With GGA-PBEsol, we obtain for τ-manganese aluminum (space group P4/mmm, no. 123) (remark: without LO-TO splitting) a highest phonon wavenumber at q = 0 (without LO–TO splitting) of 343 cm^-1.

Calculations on HgSc2Se2Te2 (space group C2) with HSE yield a calculated E_g of 1.75 eV.